1. trigonal Au3Ca2 (space group P-3m1): HISS calculated bandgap 0.00 eV
2. rhombohedral Zn2HgMg2Se5 (space group R3m), ε_[11-20] = +3%, uniaxial: B1WC calculated bandgap 1.34 eV
3. tetragonal AlGaN2 (space group I-42d), (100) in-plane biaxial strain of +0.8%: DFT (r2SCAN) calculated bandgap 3.36 eV
4. orthorhombic SnPb3S2Se2 (space group Cmmm): PBE0+SOC calculated bandgap 0.28 eV
5. tetragonal SnCd3Se4 (space group I-42m), ε_[100] = +2%, uniaxial: hybrid DFT (HSE06) calculated bandgap 1.56 eV
6. Mg2CoSn (space group P63/mmc), -2% uniaxial strain along [11-20]: DFT-PBEsol calculated bandgap 0.00 eV
7. NaLiSO4 (space group I-4): SCAN calculated bandgap 6.17 eV
8. Ag2CdSiTe4 (space group I-42m), on the lattice of Ag2CdGeTe4: SCAN+rVV10 calculated bandgap 0.43 eV
9. rhombohedral SnPd5 (space group R32), constrained to the Au5Sn lattice: hybrid DFT (HSE06) calculated bandgap 0.00 eV
10. tetragonal AlAgMg2Se4 (space group I-42m), (001)-plane biaxial strain: +2.4%, cell clamped out of plane: DFT (r2SCAN) calculated bandgap 2.16 eV
11. rhombohedral Sn2BaI6 (space group R-3m): hybrid DFT (HSE06) calculated bandgap 2.35 eV
12. cubic RbCsTe (space group F-43m): hybrid DFT (HSE06) calculated bandgap 2.58 eV
13. KAuC2 (space group P42/mmc), +2.4% biaxial strain in the (001) plane, other dimensions held: EV93 calculated bandgap 2.57 eV
14. TlSiS3 (space group P-31m), +0.5% biaxial strain in the (0001) plane: HSE06+D3(BJ) calculated bandgap 0.96 eV
15. tetragonal Cd3ZnS4 (space group I-42m): DFT (r2SCAN) calculated bandgap 1.73 eV
16. rhombohedral SnPt2Ti2Si (space group R3m): DFT (LDA) calculated bandgap 0.75 eV